First-principles data

Compound; Space group; Case; Method; K0 [GPa]; measured
Zn5S4Te; R3m; -; PET-MAD-S 1.6 (machine-learned potential); 67; -
SbGa5As6; P31m; -; PET-MAD-S 1.6 (machine-learned potential); 54; -
Fe2CoNi; P3m1; -; EAM (force field); 138; -
InCuSc2O4; P-6m2; cell parameters taken from InCuGa2O4; GGA-PBE; 195; -
NaCl-type cadmium(II) telluride; -; -; r²SCAN; 54; bulk modulus 68.7 GPa (6-coordinate, high-pressure phase)
TiLi2Al; Fm-3m; -; GGA-PBE; 59; -
ZrCo2Sn; Fm-3m; cell parameters taken from TiCo2Sn; GGA-PBEsol; 259; -
InGaAlP3; P6_3mc; -; r²SCAN; 80; -